La3Pd4Ag4 in Immm, on the lattice of La3Pd4Zn4; DFT-PBEsol; bulk modulus B 130 GPa
NbWMoS6 in Cm; rVV10; bulk modulus B 57 GPa
SnSi8C in R3m; PET-OMat-S (machine-learned potential); bulk modulus B 81 GPa
Ni-Rh-Cu compound NiRhCu₃ in Imm2, no. 44; SevenNet-l3i5 (machine-learned potential); bulk modulus B 163 GPa